DFT results

Task: estimate the r2SCAN meta-GGA result for Sn_Sb in Sr4PSbI2 (P2/m) (site fraction 1/4).
Answer: calculated maximum gap around the Fermi energy 0.553 eV and calculated energy gap between occupied and unoccupied states 0.553 eV